Q: What does HSE06 (partly with r2SCAN force constants) + T-matrix and Boltzmann transport give for Zr on C's site in 3C-SiC (F-43m) (neutral, Zr relaxed off the site, like an interstitial beside a vacancy, 1e20 defects/cm³) (remark: the same calculation in r2SCAN missed its lab check; may not be converged in the phonon mesh; from a small supercell, whose images affect the defect strongly)?
A: The lattice thermal conductivity suppression (1 − κ$_L$/κ$_L$,0) at 300 K is 72 % and the defect contribution to the thermal resistivity at 300 K is 4.7 m K/kW.